DFT results

At the LDA level, Ga$_{3}$K$_{4}$BC$_{4}$ (Imm2) (remark: doubtful: it includes the strain energy of another functional's geometry) shows a mixing enthalpy with respect to P63/mmc KBC and P63/mmc KGaC of 115.8 meV/atom.